First-principles data

| crystal | case | functional | remark | activation barrier from the adsorbed state [eV] | ETS relative to the separated reactants [eV] |
|---|---|---|---|---|---|
| Si(100)-(2×1), with one H on each dimer atom | reaction Si-H* + SiHCl3 → Si-SiHCl2* + HCl, 1.18 nm² cell | optB88-vdW//r²SCAN+rVV10 | r2SCAN+rVV10 missed its lab check on barriers | 1.85 | 1.43 |